First-principles data

Crystal; Space group; Case; Theory; Density of electronic states g(E) within roughly 0.4 eV on either side of the Fermi level [states/eV per atom]; Spin polarisation near the Fermi level [%]; M_tot per cell [μB]; Highest spin moment of any atom [μB]
CoPt3; Pm-3m; Re substituting for Co, 1 in 8; PBEsol; 1.313; -41.09; 19.85; 2.052
ε-TaN; P-62m; Ni substitutional on Ta (NiTa) (6-fold site), 1 in every 18 substituted; r2SCAN; 0.156; 6.36; 1.139; 1.017